Calculations on CdSrBaAsP in Cmc21, no. 36 with r2SCAN+rVV10 yield an energy above hull (E_hull) of 0.0 meV atom⁻¹, an energy of cohesion of 3.58 eV atom⁻¹ and a ρ of 5.04 g cm⁻³.

With r2SCAN meta-GGA, we obtain for CoHf6Ge2 in P-62m, no. 189 a volume per atom of 19 Å^3/atom.